Boltzmann equation in r2SCAN, with Ga's mass set to 27 gives GaSiO3 [P-31m, trigonal] (temperature: 600, mass of: Ga, mass: 27.0) a r2SCAN Boltzmann-transport lattice thermal conductivity κ_lat at 600 K, averaged over x, y and z, with the mass of one element artificially changed of 24.34 W m-1 K-1, a largest eigenvalue of κ_lat (r2SCAN, phonon BTE, T = 600 K, one element's mass altered) of 29.93 W m-1 K-1, a lattice thermal conductivity along the least conductive direction at 600 K (BTE, r2SCAN, one element's atomic mass modified) of 13.14 W m-1 K-1, a κ_lat anisotropy ratio (max/min) at 600 K from the r2SCAN phonon BTE with mass substitution on a single element of 2.28, a r2SCAN BTE isotope-pure κph at T = 600 K, averaged over directions, with one element assigned a different mass of 24.42 W m-1 K-1 and an average frequency-normalised phonon broadening at 600 K from Boltzmann transport in r2SCAN with a modified mass for one element of 1.50 %.